{"formula": "β-Si3N4", "sg": "P63/m", "case": "Rh on Si's site, charge 0, spin 1/2, about Cs symmetry, nucleus: Si with 4 N at 1.69 to 1.74 Å, 3.13 Å from the atom with the most spin, mean of 2 alike", "xc": "HSE", "remark": "the isotropic part lacks core polarization", "²⁹Si A-tensor principal component of least magnitude [MHz]": -18.7, "²⁹Si principal hyperfine coupling constant (intermediate in magnitude) [MHz]": -19.1, "²⁹Si HF tensor principal value A_ii (largest in magnitude) [MHz]": -24.1}
{"formula": "diamond cubic Si", "sg": "Fd-3m", "case": "Ga on Si's site next to interstitial Ni, charge 0, spin 1/2, about Cs symmetry, nucleus: Si with 1 Ni at 2.31 Å and 4 Si at 2.35 to 2.46 Å, 2.31 Å from the atom with the most spin", "xc": "HSE", "remark": "the isotropic part lacks core polarization", "²⁹Si A-tensor principal component of least magnitude [MHz]": -1.59, "²⁹Si principal hyperfine coupling constant (intermediate in magnitude) [MHz]": -1.90, "²⁹Si HF tensor principal value A_ii (largest in magnitude) [MHz]": -33.8}
{"formula": "4H-SiC", "sg": "P63mc", "case": "Mo on Si's site, 4H polytype, charge +1, spin 1/2, on the quasi-cubic site of Si, about Cs symmetry, nucleus: Si with 4 C at 1.87 to 1.90 Å, 3.08 Å from the atom with the most spin, mean of 2 alike", "xc": "HSE", "remark": "the isotropic part lacks core polarization", "²⁹Si A-tensor principal component of least magnitude [MHz]": -38.7, "²⁹Si principal hyperfine coupling constant (intermediate in magnitude) [MHz]": -39.3, "²⁹Si HF tensor principal value A_ii (largest in magnitude) [MHz]": -47.1}
{"formula": "hafnon (hafnium silicate)", "case": "iron substitutional on hafnium, charge -1, spin 5/2, about D2d symmetry, nucleus: Si with 4 O at 1.61 to 1.64 Å, 2.99 Å from the atom with the most spin, mean of 2 alike", "xc": "HSE", "remark": "the isotropic part lacks core polarization", "²⁹Si A-tensor principal component of least magnitude [MHz]": 0.17, "²⁹Si principal hyperfine coupling constant (intermediate in magnitude) [MHz]": 1.56, "²⁹Si HF tensor principal value A_ii (largest in magnitude) [MHz]": 1.88}
{"formula": "zinc-blende SiGe", "sg": "F-43m", "case": "P on Ge's site next to interstitial O, an ordered alloy, charge 0, spin 1/2, about Cs symmetry, nucleus: Si with 4 Ge at 2.40 to 2.41 Å, 5.99 Å from the atom with the most spin, mean of 2 alike", "xc": "HSE", "remark": "this charge is never the stable one; probably depends on the cell's size; sensitive to the k-mesh; the isotropic part lacks core polarization", "²⁹Si A-tensor principal component of least magnitude [MHz]": -19.8, "²⁹Si principal hyperfine coupling constant (intermediate in magnitude) [MHz]": -20.8, "²⁹Si HF tensor principal value A_ii (largest in magnitude) [MHz]": -23.0}
{"formula": "α-quartz silica", "case": "defect pair of a sulfur substitutional on oxygen and a magnesium substitutional on silicon, charge -1, spin 1/2, about C1 symmetry, nucleus: Si with 3 O at 1.61 Å and 1 S at 2.08 Å, 2.08 Å from the atom with the most spin", "xc": "HSE", "remark": "the isotropic part lacks core polarization", "²⁹Si A-tensor principal component of least magnitude [MHz]": 23.1, "²⁹Si principal hyperfine coupling constant (intermediate in magnitude) [MHz]": 26.8, "²⁹Si HF tensor principal value A_ii (largest in magnitude) [MHz]": 27.7}